Computed values

When MoNiGa (space group #107) (keeping the TaNiGa lattice) is calculated with r²SCAN, the mean nearest-neighbour (NN) spacing is 2.551 Å and the average nearest-neighbor distance at the 14-coordinate Mo site is 2.842 Å.

We ran rVV10 on TaNbPt2S6Se2 (space group Cm) (-4.5% biaxial strain in the (001) plane, other dimensions held) and found that its mean nearest-neighbour (NN) spacing is 2.439 Å, its shortest Nb–neighbor distance in the first coordination shell is 2.381 Å and its d_max from Nb to its first coordination shell is 2.998 Å.

We ran HSE06 on MgCd3SSe3 (space group #160) ((0001) biaxial strain, ε∥ = +2%, ε⊥ = 0) and found that its mean nearest-neighbour (NN) spacing is 2.619 Å, its shortest Mg–neighbor distance in the first coordination shell is 2.603 Å and its d_max from Mg to its first coordination shell is 2.632 Å.

We ran HSE06 on Cu2HgSiS4 (space group #7) ([001]–[010] shear strain: +4.5%) and found that its mean nearest-neighbour (NN) spacing is 2.235 Å, its shortest Hg–neighbor distance in the first coordination shell is 2.528 Å and its d_max from Hg to its first coordination shell is 2.565 Å.